Simulation summary

| Compound | System | Functional | Result |
|---|---|---|---|
| gaseous In2(C8H5F3NO)2(OtBu)4 (C8H5F3NO has SMILES [O-]C(=Cc1ccccn1)C(F)(F)F) | from the P21/c crystal, 4 f.u. per primitive cell, hypothetical, assumed isostructural with the Al analogue | rev-vdW-DF2 | dipole moment 5.47 D; mean In-O bond length 2.130 Å; mean In-N bond length 2.271 Å |
| gaseous CH3CH2NH2 | - | PBE0-D3(BJ) | dipole moment 1.29 D; HOMO energy -6.87 eV; calculated HOMO-LUMO gap 6.68 eV; zero-point energy 243.9 kJ/mol; standard entropy at 298 K 272 J/(mol K) |